Formula & Symmetry & Method & Result \\
\hline
lithium indate (LiInO₂) & P4₁2₁2, no. 92 & SevenNet-0+D3(BJ) (machine-learned potential) & min. optical phonon freq. at Γ (imag. as negative) 41.75 cm⁻¹ \\
GaBNP & P3m1 & SCAN & E_form -0.51 eV per atom \\
Ce-Ir compound CeIr₅ & P6/mmm, no. 191 & PBEsol & density of states N(E) averaged over approximately EF ± 0.2 eV 1.227 states/eV per atom \\
scandium tantalum chloride (ScTaCl₈) & P2, no. 3 & PBE & theoretical min. direct gap 2.113 eV \\